First-principles data

Cu₂Te₃Zr in C2/m was studied in r2SCAN meta-GGA, where its ΔE_f equals -0.61 eV atom⁻¹.

Within r2SCAN meta-GGA, Cu₂Ir in P3̄m1 is found to have a lattice parameter a of 2.643 angstrom and a unit-cell edge length c of 6.299 angstrom.